{"formula": "rhombohedral MgCd2Zn2O5", "sg": "R3m, rhombohedral", "xc": "MACE-MPA-0 (machine-learned potential)", "elastic constant C44 [GPa]": 23.28}
{"formula": "rhombohedral Ga5InP2As4", "sg": "R3, rhombohedral", "xc": "MACE-MPA-0 (machine-learned potential)", "elastic constant C44 [GPa]": 26.72}
{"formula": "dhcp Pd", "sg": "P63/mmc", "xc": "MACE-MPA-0 (machine-learned potential)", "elastic constant C44 [GPa]": 40.18, "polycrystalline Poisson's ratio ν (Hill average)": 0.353, "polycrystalline P-wave velocity [km s⁻¹]": 4.231, "transverse acoustic velocity v_T in polycrystalline form [km s⁻¹]": 2.017, "elastic Debye temperature θ_D [K]": 270.6, "measured": "Pd (cubic, Fm-3m): transverse speed of sound = 2.005 km/s (0 K); Pd (fcc, Fm-3m): Poisson's ratio = 0.385, longitudinal speed of sound = 4540 m/s (293 K); Pd (phase not stated): Debye temperature = 275 K (calorimetric, from heat capacity near T = half theta)"}
{"formula": "LaNdH6", "sg": "R-3m", "xc": "PET-OMat-S (machine-learned potential)", "elastic constant C44 [GPa]": 28.77, "polycrystalline Poisson's ratio ν (Hill average)": 0.326, "polycrystalline P-wave velocity [km s⁻¹]": 4.553, "transverse acoustic velocity v_T in polycrystalline form [km s⁻¹]": 2.313, "elastic Debye temperature θ_D [K]": 353.8}
{"formula": "defect chalcopyrite ZnGa2Se4", "sg": "I-4, tetragonal", "xc": "PET-OMAD-S (machine-learned potential)", "elastic constant C44 [GPa]": 37.30, "polycrystalline Poisson's ratio ν (Hill average)": 0.230, "polycrystalline P-wave velocity [km s⁻¹]": 3.819, "transverse acoustic velocity v_T in polycrystalline form [km s⁻¹]": 2.263, "elastic Debye temperature θ_D [K]": 260.5}
{"formula": "rhombohedral YSc2InN4", "sg": "R-3m, rhombohedral", "xc": "MACE-MPA-0 (machine-learned potential)", "elastic constant C44 [GPa]": 94.20, "polycrystalline Poisson's ratio ν (Hill average)": 0.247, "polycrystalline P-wave velocity [km s⁻¹]": 7.461, "transverse acoustic velocity v_T in polycrystalline form [km s⁻¹]": 4.326, "elastic Debye temperature θ_D [K]": 612.0}
{"formula": "tetragonal MnFePt3Ni3", "sg": "P-4m2, tetragonal", "xc": "SevenNet-l3i5 (machine-learned potential)", "elastic constant C44 [GPa]": 86.21, "polycrystalline Poisson's ratio ν (Hill average)": 0.364, "polycrystalline P-wave velocity [km s⁻¹]": 4.858, "transverse acoustic velocity v_T in polycrystalline form [km s⁻¹]": 2.248, "elastic Debye temperature θ_D [K]": 323.4}
{"formula": "tetragonal CsSrAl7Ge", "sg": "P4mm, tetragonal", "xc": "PET-OMat-S (machine-learned potential)", "elastic constant C44 [GPa]": 6.33}
{"formula": "YInN2", "sg": "I41/amd", "xc": "SevenNet-l3i5 (machine-learned potential)", "elastic constant C44 [GPa]": 87.78, "polycrystalline Poisson's ratio ν (Hill average)": 0.266, "polycrystalline P-wave velocity [km s⁻¹]": 6.035, "transverse acoustic velocity v_T in polycrystalline form [km s⁻¹]": 3.407, "elastic Debye temperature θ_D [K]": 468.0}
{"formula": "trigonal GaY2N3", "sg": "P3m1, trigonal", "xc": "PET-OMAD-S (machine-learned potential)", "elastic constant C44 [GPa]": 22.89}
{"formula": "Zr3Si3N8", "sg": "P-6", "xc": "PET-OMat-S+D3(BJ) (machine-learned potential)", "elastic constant C44 [GPa]": 28.42, "polycrystalline Poisson's ratio ν (Hill average)": 0.403, "polycrystalline P-wave velocity [km s⁻¹]": 5.663, "transverse acoustic velocity v_T in polycrystalline form [km s⁻¹]": 2.279, "elastic Debye temperature θ_D [K]": 323.0}
{"formula": "hexagonal Nb2CPb", "sg": "P63/mmc, hexagonal", "xc": "PET-OMat-S (machine-learned potential)", "elastic constant C44 [GPa]": 71.41, "polycrystalline Poisson's ratio ν (Hill average)": 0.270, "polycrystalline P-wave velocity [km s⁻¹]": 4.738, "transverse acoustic velocity v_T in polycrystalline form [km s⁻¹]": 2.661, "elastic Debye temperature θ_D [K]": 344.9}
{"formula": "hexagonal MoSi2", "xc": "PBE", "elastic constant C44 [GPa]": 142.2, "polycrystalline Poisson's ratio ν (Hill average)": 0.209, "polycrystalline P-wave velocity [km s⁻¹]": 8.091, "transverse acoustic velocity v_T in polycrystalline form [km s⁻¹]": 4.909, "elastic Debye temperature θ_D [K]": 677.8, "measured": "MoSi2 (I4/mmm): Debye temperature = 684 K; MoSi2 (tetragonal, I4/mmm): Poisson's ratio = 0.165 (about 95% dense, 5.991 g/cc)"}
{"formula": "rhombohedral InScO3", "sg": "R3, rhombohedral", "xc": "MACE-MPA-0 (machine-learned potential)", "elastic constant C44 [GPa]": 49.15}
{"formula": "trigonal InGaAl2S6", "sg": "P-3m1, trigonal", "xc": "MACE-MPA-0 (machine-learned potential)", "elastic constant C44 [GPa]": 39.38, "polycrystalline Poisson's ratio ν (Hill average)": 0.338, "polycrystalline P-wave velocity [km s⁻¹]": 6.045, "transverse acoustic velocity v_T in polycrystalline form [km s⁻¹]": 2.994, "elastic Debye temperature θ_D [K]": 367.8}
{"formula": "rhombohedral Y4AlN5", "sg": "R-3m, rhombohedral", "xc": "PET-MAD-S 1.6 (machine-learned potential)", "elastic constant C44 [GPa]": 111.7, "polycrystalline Poisson's ratio ν (Hill average)": 0.265, "polycrystalline P-wave velocity [km s⁻¹]": 7.109, "transverse acoustic velocity v_T in polycrystalline form [km s⁻¹]": 4.018, "elastic Debye temperature θ_D [K]": 560.1}
{"formula": "rhombohedral PbSi7C8", "sg": "R3m, rhombohedral", "xc": "PET-OMAD-S (machine-learned potential)", "elastic constant C44 [GPa]": 112.3, "polycrystalline Poisson's ratio ν (Hill average)": 0.206, "polycrystalline P-wave velocity [km s⁻¹]": 9.088, "transverse acoustic velocity v_T in polycrystalline form [km s⁻¹]": 5.528, "elastic Debye temperature θ_D [K]": 812.6}
{"formula": "trigonal HfTiVN3", "sg": "P-3m1, trigonal", "xc": "PET-OMAD-S (machine-learned potential)", "elastic constant C44 [GPa]": 174.7, "polycrystalline Poisson's ratio ν (Hill average)": 0.276, "polycrystalline P-wave velocity [km s⁻¹]": 7.135, "transverse acoustic velocity v_T in polycrystalline form [km s⁻¹]": 3.968, "elastic Debye temperature θ_D [K]": 616.9}
{"formula": "In6Sb5N", "sg": "P31m", "xc": "MACE-MPA-0 (machine-learned potential)", "elastic constant C44 [GPa]": 19.00, "polycrystalline Poisson's ratio ν (Hill average)": 0.321, "polycrystalline P-wave velocity [km s⁻¹]": 3.581, "transverse acoustic velocity v_T in polycrystalline form [km s⁻¹]": 1.840, "elastic Debye temperature θ_D [K]": 194.4}
{"formula": "rhombohedral InGaSe3", "sg": "R32, rhombohedral", "xc": "MACE-MPA-0 (machine-learned potential)", "elastic constant C44 [GPa]": 4.17, "polycrystalline Poisson's ratio ν (Hill average)": 0.446, "polycrystalline P-wave velocity [km s⁻¹]": 3.421, "transverse acoustic velocity v_T in polycrystalline form [km s⁻¹]": 1.070, "elastic Debye temperature θ_D [K]": 125.3}
{"formula": "rhombohedral HgCd3Zn3Se7", "sg": "R3m, rhombohedral", "xc": "PET-OMAD-S (machine-learned potential)", "elastic constant C44 [GPa]": 17.25, "polycrystalline Poisson's ratio ν (Hill average)": 0.341, "polycrystalline P-wave velocity [km s⁻¹]": 3.682, "transverse acoustic velocity v_T in polycrystalline form [km s⁻¹]": 1.810, "elastic Debye temperature θ_D [K]": 205.1}
{"formula": "tetragonal Zn2BNbAs4", "sg": "I-4, tetragonal", "xc": "PET-MAD-S 1.6 (machine-learned potential)", "elastic constant C44 [GPa]": 33.38}
{"formula": "Sn2SbI", "sg": "P-6m2", "xc": "PET-OMAD-S (machine-learned potential)", "elastic constant C44 [GPa]": 22.80, "polycrystalline Poisson's ratio ν (Hill average)": 0.294, "polycrystalline P-wave velocity [km s⁻¹]": 2.985, "transverse acoustic velocity v_T in polycrystalline form [km s⁻¹]": 1.611, "elastic Debye temperature θ_D [K]": 167.4}
{"formula": "trigonal Cu2BiGaO4", "sg": "P-3m1, trigonal", "xc": "MACE-MPA-0 (machine-learned potential)", "elastic constant C44 [GPa]": 18.29, "polycrystalline Poisson's ratio ν (Hill average)": 0.402, "polycrystalline P-wave velocity [km s⁻¹]": 4.374, "transverse acoustic velocity v_T in polycrystalline form [km s⁻¹]": 1.772, "elastic Debye temperature θ_D [K]": 246.6}
{"formula": "Pd2NiSi6", "sg": "P-3m1", "xc": "PET-OMat-S (machine-learned potential)", "remark": "doubtful: it relaxed to a cell whose proportions differ from the given one's by over 8%", "elastic constant C44 [GPa]": 26.42}
{"formula": "tetragonal Hg5S4Se", "sg": "I-4m2, tetragonal", "xc": "Stillinger-Weber (force field)", "elastic constant C44 [GPa]": 27.79, "polycrystalline Poisson's ratio ν (Hill average)": 0.341, "polycrystalline P-wave velocity [km s⁻¹]": 3.490, "transverse acoustic velocity v_T in polycrystalline form [km s⁻¹]": 1.713, "elastic Debye temperature θ_D [K]": 194.0}
{"formula": "simple cubic Bi", "xc": "PBE+D3(BJ)", "elastic constant C44 [GPa]": 4.75}
{"formula": "fluorite-type PtIn2", "xc": "AM05", "elastic constant C44 [GPa]": 33.65}
{"formula": "trigonal SnSi2", "sg": "P3m1, trigonal", "xc": "PBE", "elastic constant C44 [GPa]": 38.11}
{"formula": "HfNb5N6", "sg": "P-6m2", "xc": "PET-MAD-S 1.6 (machine-learned potential)", "elastic constant C44 [GPa]": 170.5}
{"formula": "hexagonal TaNb4CN4", "sg": "P-6m2, hexagonal", "xc": "PET-OMAD-S (machine-learned potential)", "elastic constant C44 [GPa]": 164.9}
{"formula": "trigonal BaMg2P2", "sg": "P-3m1, trigonal", "xc": "MACE-MPA-0 (machine-learned potential)", "elastic constant C44 [GPa]": 45.81, "polycrystalline Poisson's ratio ν (Hill average)": 0.229, "polycrystalline P-wave velocity [km s⁻¹]": 5.810, "transverse acoustic velocity v_T in polycrystalline form [km s⁻¹]": 3.443, "elastic Debye temperature θ_D [K]": 388.5}